DFT results

- Sr5Au2In (I4/mcm, no. 140): r²SCAN (remark: metallic, and in good metals electrons carry most of the heat) K/G 2.34, longitudinal sound velocity 2.87 km/s, transverse wave speed c_T 1.50 km/s, average speed of sound 1.67 km/s, θ_Debye 152 K, lower limit of lattice thermal conductivity 0.30 W/(m·K)
- PdPtTe3 (R-3m, no. 166): r2SCAN+rVV10 (remark: metallic, and in good metals electrons carry most of the heat) K/G 1.88, longitudinal sound velocity 3.39 km/s, transverse wave speed c_T 1.89 km/s, average speed of sound 2.11 km/s, θ_Debye 218 K, lower limit of lattice thermal conductivity 0.48 W/(m·K)
- Ca2RhIr4B4 (Fmmm): r²SCAN (remark: metallic, and in good metals electrons carry most of the heat) K/G 1.81, longitudinal sound velocity 5.49 km/s, transverse wave speed c_T 3.09 km/s, average speed of sound 3.44 km/s, θ_Debye 427 K, lower limit of lattice thermal conductivity 1.1 W/(m·K)
- MgMnCu4Zn2 (P4/mmm, no. 123): r²SCAN (remark: metallic, and in good metals electrons carry most of the heat) K/G 3.03, longitudinal sound velocity 4.67 km/s, transverse wave speed c_T 2.24 km/s, average speed of sound 2.51 km/s, θ_Debye 317 K, lower limit of lattice thermal conductivity 0.91 W/(m·K)
- Ca2CuGeSi2 (Fmmm, no. 69): r²SCAN (remark: metallic, and in good metals electrons carry most of the heat) K/G 1.28, longitudinal sound velocity 6.24 km/s, transverse wave speed c_T 3.86 km/s, average speed of sound 4.25 km/s, θ_Debye 462 K, lower limit of lattice thermal conductivity 1.0 W/(m·K)
- scheelite-type hafnium(IV) silicate: r²SCAN K/G 2.09, longitudinal sound velocity 7.39 km/s, transverse wave speed c_T 3.99 km/s, average speed of sound 4.46 km/s, θ_Debye 622 K, lower limit of lattice thermal conductivity 1.9 W/(m·K)
- LaNi2P4 (I4/mmm, no. 139): r²SCAN (remark: metallic, and in good metals electrons carry most of the heat) K/G 2.26, longitudinal sound velocity 6.11 km/s, transverse wave speed c_T 3.22 km/s, average speed of sound 3.61 km/s, θ_Debye 420 K, lower limit of lattice thermal conductivity 1.1 W/(m·K)
- CaNiGa4 (Cmcm, no. 63): r²SCAN (remark: metallic, and in good metals electrons carry most of the heat) K/G 1.63, longitudinal sound velocity 4.78 km/s, transverse wave speed c_T 2.78 km/s, average speed of sound 3.08 km/s, θ_Debye 356 K, lower limit of lattice thermal conductivity 0.87 W/(m·K)
- α-tristrontium phosphate (R-3m, no. 166): r²SCAN K/G 1.95, longitudinal sound velocity 5.99 km/s, transverse wave speed c_T 3.30 km/s, average speed of sound 3.68 km/s, θ_Debye 469 K, lower limit of lattice thermal conductivity 1.3 W/(m·K)
- TaNi5 (F-43m, no. 216): r²SCAN (remark: metallic, and in good metals electrons carry most of the heat) K/G 2.08, longitudinal sound velocity 5.94 km/s, transverse wave speed c_T 3.21 km/s, average speed of sound 3.59 km/s, θ_Debye 472 K, lower limit of lattice thermal conductivity 1.3 W/(m·K)
- Mo2CoRh5 (Amm2, no. 38): r²SCAN (remark: metallic, and in good metals electrons carry most of the heat) K/G 2.08, longitudinal sound velocity 6.28 km/s, transverse wave speed c_T 3.40 km/s, average speed of sound 3.79 km/s, θ_Debye 472 K, lower limit of lattice thermal conductivity 1.3 W/(m·K)
- MnVF5 (C2/c): r2SCAN+U K/G 2.69, longitudinal sound velocity 6.03 km/s, transverse wave speed c_T 3.01 km/s, average speed of sound 3.37 km/s, θ_Debye 424 K, lower limit of lattice thermal conductivity 1.2 W/(m·K)